Computed values

When the gas-phase silylation Ni(tmeda)Cl2 + SiH4 → Ni(tmeda)(SiH3)Cl + HCl (tmeda: tetramethylethylenediamine) is calculated with ωB97X-D3(BJ), the bond length r(Ni–Cl) (reactant 1, reacting bond) is 2.21 Å, the Ni-Cl Mayer BO (reacting bond, reactant 1) is 0.83, the Ni partial charge in the first reactant (Hirshfeld scheme) is 0.28 e, the R_H–Si (reacting bond in reactant 2) is 1.48 Å and the Mayer's bond order for the reacting hydrogen-silicon bond in the second-listed reactant is 0.96.